DFT (r2SCAN) run on orthorhombic Y5PtIn2 [Pbam] finished: resistivity times mean free path along worst axis = 54.4 ×10⁻¹⁶ Ω m²
DFT (r2SCAN) run on tetragonal Zr2CrRh [P4/mmm] finished: resistivity times mean free path along worst axis = 77.1 ×10⁻¹⁶ Ω m²
r2SCAN+U+rVV10 run on trigonal Rb3Ag2FeCl9 [P-3m1] finished: resistivity times mean free path along worst axis = 224 ×10⁻¹⁶ Ω m², spin polarisation of current = 100 %
DFT (r2SCAN) run on Y3Cu4Si2 [C2/m] finished: resistivity times mean free path along worst axis = 24.3 ×10⁻¹⁶ Ω m²